DFT results

r2SCAN gives BSe<sub>2</sub>Zr<sub>3</sub> in P6<sub>3</sub>/mmc, #194 a room-temperature resistivity of 25.2 uOhm cm.